| crystal | space group | case | method | remark | result |
|---|---|---|---|---|---|
| Hf0.5Zr0.5O2:Gd (Pca2₁, 6.25% cation-site substitution, 1.56% of O sites vacant for charge balance) | - | (001) film, in-plane biaxial strain +2%, a single quasi-random Hf15Zr15Gd2O63 configuration | LDA | not checked against measurements | cell length a 5.317 Å; lattice constant b 5.115 Å; c-axis lattice constant 4.979 Å |
| substitutional P at the Ni site 4.0 Å below the Ni/Si-terminated NiSi(111) surface | - | indexed with b < a < c | BEEF-vdW on rescaled rev-vdW-DF2 geometries | the same calculation in rev-vdW-DF2 missed its lab check on pure metals | substitution energy of P for Ni (P referenced to gas-phase PH3 minus 3/2 H2, Ni to ferromagnetic bulk Ni) 2.38 eV |
| amorphous InGaZnO4 of low density (5.24 g/cm³) | - | Ga atom (neighbours O at 1.84, 1.88 and 1.91 Å; nearest metal Zn at 2.68 Å; 1.57 Å from the defect) with the most spin in its sphere at an O vacancy (charge +1; the missing O was bonded to 1 In, 1 Ga and 1 Zn; nearest metals Ga at 1.6 Å, Zn at 2.4 Å, In at 3.3 Å, Zn at 3.3 Å and Zn at 3.4 Å) | LAK on r²SCAN geometries | a learned potential made the glass; this form is never the stable one in HSE06 | s-projected atomic spin population (PAW sphere) 0.131 electrons; α minus β p-electron population in the atom's PAW sphere 0.109 electrons; n_d↑ − n_d↓ in the atom's PAW sphere 0.005 electrons |
| Ru2Al3 | I4/mmm | off-center C on Al's site, the 2a Al site | LAK + defect scattering theory | not checked against measurements | Tr(Δρ_0)/(3c) (c → 0) 35.9 μΩ cm per at.% |
| surface reaction cyclo[CH(O)CHCHCHCHCH](ads) → cyclo[CCH(O)CHCHCHCH](ads) + H(ads) on Ru(10-11) | - | - | harmonic transition-state theory on rev-vdW-DF2 | this method missed its lab check on barriers | decadic logarithm of the forward rate coefficient in s⁻¹ at 200 °C 7.3; decadic logarithm of the forward rate coefficient in s⁻¹ at 300 °C 8.3; decadic logarithm of the forward rate coefficient in s⁻¹ at 400 °C 9.1; log10(k_rev/s⁻¹) at 300 °C, per site at unit coverages 8.0 |
| dication [Sc(C5H7O2)(H2O)5]²⁺ in water | - | capped trigonal prismatic, singlet, ligand bound by 2 carbonyl O; ligand, in any protonation state: acetylacetonate | B3LYP-D4/C-PCM with no outer waters | - | bond length from Sc to the ligand's carbonyl O 2.074 Å; shortest Sc–O_w bond distance 2.203 Å; longest Sc–water bond distance 2.280 Å |
| amorphous Ta2O5 surface bearing 4.7 OH groups per nm² | - | reaction C2H3O2* + H2 → AcOH + H* at a full inhibitor layer of acetic acid (bound by AcOH + OH* → C2H3O2* + H2O; 3.9 per nm²), 1.27 nm² periodic slab, gas held at 10 Pa | transition-state theory on r²SCAN+rVV10 | this method missed its lab check on layers' densities and losses; one patch of a glass that a learned potential made; the loss may only thin the layer; the reference surface relaxed to a lower form; the slab has a lower form | log10 of the net rate per site in s⁻¹ at 150 °C, ignoring competing reactions -16.5; log10 of the net rate per site in s⁻¹ at 250 °C, ignoring competing reactions -12.0; log10 of the net rate per site in s⁻¹ at 350 °C, ignoring competing reactions -9.0; log10 of the net rate per site in s⁻¹ at 450 °C, ignoring competing reactions -6.8 |
| gaseous BCl2 | - | name: boron dichloride | binary-encounter-Bethe (BEB) theory on Hartree-Fock orbitals with an ωB97M-V threshold | not checked against measurements | electron-impact ionization rate constant (Maxwellian EEDF, T_e = 2 eV) 2.1e-16 m³/s; electron-impact ionization rate constant (Maxwellian EEDF, T_e = 3 eV) 1.6e-15 m³/s; electron-impact ionization rate constant (Maxwellian EEDF, T_e = 5 eV) 1e-14 m³/s; electron-impact ionization rate constant (Maxwellian EEDF, T_e = 10 eV) 5.4e-14 m³/s |
| gas-phase reaction ZnH(NEt2) → ZnH + NEt2 | - | - | PBE0-D3(BJ) | - | d(Zn-N) to the leaving ligand in the reactant 1.813 Å; Wiberg-Mayer bond order to the leaving group (total) 0.45; relaxed stretching force constant of the bond being broken 335 N/m; net Bader charge on the leaving group in the reactant -0.54 e; electronic bond dissociation energy without fragment relaxation 301 kJ mol⁻¹ |
| gaseous Rh(SiH3)(CO) | - | name: carbonyl(silyl)rhodium | r²SCAN-D4//ωB97X-D3(BJ) | not checked against measurements | VIE 8.20 eV; adiabatic ionization energy 7.91 eV; EA_vert 0.81 eV; adiabatic electron affinity E_ea 1.28 eV; first VDE of the corresponding monoanion 2.65 eV |
| gas-phase ion-pair formation e⁻ + Ru(CO)2(PMe3) → Ru(CO)(PMe3)⁻ + CO⁺ + e⁻ | - | - | r²SCAN-D4//ωB97X-D3(BJ) | not checked against measurements | thermodynamic threshold (T = 0 K) 15.27 eV |
| amorphous SiO2 bearing 4.1 OH groups per square nanometer | - | F atom (in FN; bonded to N; accepting an H bond from O) of reacted NF3 (split into FNO (with O from the slab, with no bond to the surface) and 2 × F (on Si)), at a coverage of 0.69/nm² | r²SCAN ΔSCF on r²SCAN+rVV10 geometries | its lab check passed, but had no case like this; one small patch, and a learned potential made the glass; the surface is metastable, as it has a lower form; other products may be lower; less sure, as electrons probably drifted into a level that the hole pulls down | fluorine 1s ionisation energy referred to the adsorbate-free surface's vacuum level after calibration against a single measured line 690.71 eV |
| aqueous cleavage of the Si-O bond of SiH-O at a corner of the cage Si4O6, whose other corners bear H (a cluster model of hydrogen silsesquioxane) by water | - | associative reaction in pure water with 3 more waters included explicitly | r²SCAN-D4/SMD//B3LYP-D4 | this method missed its lab check; the change with temperature is unreliable | log10 of the pseudo-first-order Eyring rate constant per bond in s⁻¹ at 80 °C in pure water 5.7; log10 of the pseudo-first-order Eyring rate constant per bond in s⁻¹ at 160 °C in pure water 5.5 |
| Si-N bond scission by aqueous HF in Si(NH2)(OH)2-N(SiH3)2 (a model cluster for Si3N4) | - | explicit solvation by 3 further H2O, 1 mol dm⁻³ etchant, by an associative mechanism | r²SCAN-D4/SMD//B3LYP-D4 | this method missed its lab check | Gibbs free energy of the reactant complex relative to the separated reactants at 25 °C -10.3 kJ mol⁻¹; relative Gibbs energy of TS1 (Si-F formation, 25 °C, separated reactants taken as zero) 17.3 kJ mol⁻¹; ΔG of the first intermediate (adduct) vs. separated reactants at 25 °C -35.2 kJ mol⁻¹; second-intermediate free energy referenced to the free reactants (adduct, 25 °C) 25.7 kJ mol⁻¹; Int3 adduct free energy vs. free reactants (25 °C) 12.5 kJ mol⁻¹; G(TS4) − G(separated reactants) for Si-N cleavage at 25 °C 14.2 kJ mol⁻¹ |
| amorphous In-Ga-Zn oxide (In:Ga:Zn = 2:1:2) | - | Zn atom (bonded to 4 O; 3.16 Å from the defect) at an O vacancy (charge +2; the missing O was bonded to 2 In and 2 Zn; nearest metals In at 2.4 Å, Zn at 2.7 Å, In at 2.8 Å, Zn at 3.2 Å and In at 3.6 Å) | r²SCAN | such values missed their lab check; a learned potential made the glass; includes a lasting rearrangement of the glass | C_Q(⁶⁷Zn) 23.4 MHz; asymmetry parameter η of the electric field gradient tensor 0.88 |
| ion-pair production in the gas phase (e + SnCl2(C2H4) → C2H4⁺ + SnCl2⁻ + e) | - | - | B2GP-PLYP-D3(BJ)//ωB97X-D3(BJ) | not checked against measurements | thermodynamic threshold (T = 0 K) 9.09 eV |
| a-InGaZnO (In:Ga:Zn = 1:1:4) | - | Zn atom (bonded to 4 O; 3.05 Å from the defect) at an O vacancy holding one H (charge +1; as H on metal; the missing O was bonded to 1 In and 2 Zn; nearest metals Zn at 1.8 Å, In at 2.0 Å, Zn at 3.0 Å, Zn at 3.1 Å and Ga at 3.1 Å) | LAK on r²SCAN geometries | such values missed their lab check; a learned potential made the glass | C_Q(⁶⁷Zn) 29.7 MHz |
| gaseous IrCp(PMe3) | - | name: (cyclopentadienyl)(trimethylphosphine)iridium | ωB97M-V//ωB97X-D3(BJ) | - | E(cation, optimized) − E(cation, neutral geometry) -0.33 eV; change in anion energy upon geometry optimization from the neutral structure -0.29 eV |
| isolated neutral Mg–Sr atom pair | - | lowest-lying state found, classical elastic scattering, repulsive part of the interaction, vs. relative kinetic energy | scalar-relativistic LDA | not checked against measurements | σ_m at 100 eV 3.76 Å²; σ_m at 300 eV 2.01 Å²; σ_m at 1000 eV 0.978 Å²; σ_m at 3000 eV 0.447 Å² |
| (Gd, Nb) co-doped monoclinic HfO2 (P21/c) with 3.12% Gd and 3.12% Nb on the cation sites | - | 0 GPa, Hf30GdNbO64 quasirandom supercell, single configuration | HSE06 on r²SCAN+rVV10 geometries | not checked against measurements; 4f levels left out | calculated energy gap (counting any defect levels) 4.54 eV |
| wurtzite GaN | - | interstitial Ti (Ti_i), Q = +3, S = 1/2, point group ~Cs | r²SCAN on HSE06 geometries | - | net unpaired spin on all gallium atoms combined 0.08 electrons; net unpaired spin on all nitrogen atoms combined 0.10 electrons; net unpaired spin on all titanium atoms combined 0.81 electrons |
| tetragonal ZrO2 (P42/nmc) whose cation sites are 6.25% Y and 3.12% Ce and whose O sites are 1.56% vacant for charge compensation | - | 0 GPa, Zr29Y2CeO63 quasirandom supercell, single configuration | LDA | not checked against measurements | mean high-frequency relative permittivity 5.58 |
| asymmetric 52.2° grain boundary (5 -11 3)/(-5 -9 7) (Σ31) in fcc Cu | - | - | r²SCAN | not checked against measurements | grain boundary energy per unit area 0.79 J/m² |
| amorphous Al2O3 with 7.2 OH per nm² | - | MoCl5 adsorbed on a full inhibitor layer of phenol (bound by phenol + OH* → C6H5O* + H2O; 3.6 per nm²), less one molecule per cell,, 1.11 nm² cell | HSE06-D3(BJ)//r²SCAN+rVV10 | not checked against measurements; one patch of a glass that a learned potential made; the slab has a lower form | E_ads of the molecule (negative = bound) -1.50 eV |